DFT results

r²SCAN run on orthorhombic Ru4ScTi3 [#47] finished: ratio of absorption cross-section to particle volume for a small sphere suspended in water at wavelengths of 400 to 700 nm = 7.5 μm²/μm³, ratio of absorption cross-section to particle volume for a small sphere suspended in water at wavelengths of 700 to 1350 nm = 3.5 μm²/μm³
r²SCAN run on hexagonal RhSb2Sc6 [#189] finished: ratio of absorption cross-section to particle volume for a small sphere suspended in water at wavelengths of 400 to 700 nm = 15 μm²/μm³, ratio of absorption cross-section to particle volume for a small sphere suspended in water at wavelengths of 700 to 1350 nm = 6.9 μm²/μm³
r²SCAN run on Fe3Co4 [R-3m] finished: ratio of absorption cross-section to particle volume for a small sphere suspended in water at wavelengths of 400 to 700 nm = 14 μm²/μm³, ratio of absorption cross-section to particle volume for a small sphere suspended in water at wavelengths of 700 to 1350 nm = 6.4 μm²/μm³
r²SCAN run on Ca3MgZn3 [C2/m] finished: ratio of absorption cross-section to particle volume for a small sphere suspended in water at wavelengths of 400 to 700 nm = 38 μm²/μm³, ratio of absorption cross-section to particle volume for a small sphere suspended in water at wavelengths of 700 to 1350 nm = 3.3 μm²/μm³